Simulation summary

PBE0@PBE predicts that GeSi2O6 (C222) (uniaxial strain ε = +2% along [001]) has a calculated band gap of 6.9 eV.